Computed values

| compound | symmetry | case | theory | workfunction [eV] |
|---|---|---|---|---|
| Pt3Cu | No. 123 | (110) surface plane, 3.9 Å thick layer | r2SCAN | 5.60 |
| MgLa3Al | No. 63 | (001) surface plane, 8.2 Å thick layer | r2SCAN | 3.06 |